First-principles data

Task: estimate the HSE06 result for Co on W's site beside a vacancy of Se in free-standing monolayer 2H-WSe2 (remark: a hybrid suits the metal reservoir poorly; not checked against measurements).
Answer: formation energy when neutral (from hcp Co, bcc W and solid Se) 4.89 eV

Q: What does HSE06 give for Nb on Mo's site beside N on S's site in free-standing monolayer 2H-MoS2 (remark: a lower bound, as the guest's own compounds aren't counted; not checked against measurements)?
A: The formation energy of the neutral defect in the Mo-rich limit, with Nb and N chemical potentials taken from bcc Nb and gaseous N2 is 0.06 eV and the formation energy of the neutral defect in the S-rich limit, with Nb and N chemical potentials taken from bcc Nb and gaseous N2 is -1.40 eV.

Task: estimate the HSE06 result for Ga-substitutional Zn in freestanding ML GaSe (remark: not checked against measurements).
Answer: formation energy when neutral (from hcp Zn and solid Ga) 0.96 eV

Q: What does r2SCAN+rVV10 give for Sn adatom on free-standing monolayer 2H-WS2 (remark: not checked against measurements)?
A: The q = 0 formation energy w.r.t. α-Sn is 2.44 eV.

Task: estimate the HSE06 result for C adatom on free-standing monolayer 2H-MoSe2 (remark: the same atoms are lower as another defect; not checked against measurements).
Answer: formation energy when neutral (from graphite) 5.36 eV

Q: What does rev-vdW-DF2 give for adsorbed Sn atom (Sn_ad) on free-standing monolayer 1T-SnSe2 (remark: depends on the cell's size; a carrier spreads over the cell; not checked against measurements)?
A: The q = 0 formation energy w.r.t. α-Sn is -0.30 eV, the energy of formation when neutral, tin-rich environment is -0.30 eV and the energy of formation when neutral, selenium-rich environment is 0.51 eV.

Task: estimate the r2SCAN+rVV10 result for Nb on Hf's site in free-standing monolayer 1T-HfS2 (remark: a lower bound, as the guest's own compounds aren't counted; not checked against measurements).
Answer: formation energy in charge state 0, Hf-rich conditions, with Nb in equilibrium with bcc Nb 2.43 eV and formation energy in charge state 0, S-rich conditions, with Nb in equilibrium with bcc Nb -2.78 eV

Task: estimate the r2SCAN+rVV10 result for W-substitutional Re in freestanding ML WSi2N4 (remark: depends on the cell's size; not checked against measurements).
Answer: E_f(q = 0), μ_Re = μ(hcp Re), μ_W = μ(bcc W) 2.61 eV

Q: What does r2SCAN+rVV10 give for phosphorus atom replacing molybdenum in a free-standing 2H-MoTe2 monolayer (remark: not checked against measurements)?
A: The formation energy when neutral (from black P and bcc Mo) is 3.15 eV.

Q: What does r2SCAN+rVV10 give for the Si interstitial embedded within the layer of free-standing monolayer MoSi2N4 (remark: the same atoms are lower as another defect; not checked against measurements)?
A: The formation energy when neutral (from diamond-structure Si) is 7.55 eV.

Q: What does r2SCAN+rVV10 give for N-doped puckered SnSe monolayer, N on the Se sublattice, free-standing (remark: a lower bound, as the guest's own compounds aren't counted; not checked against measurements)?
A: The neutral dopant formation energy in Sn-rich conditions with N2(g) as the N reference is 1.77 eV and the neutral dopant formation energy in Se-rich conditions with N2(g) as the N reference is 2.42 eV.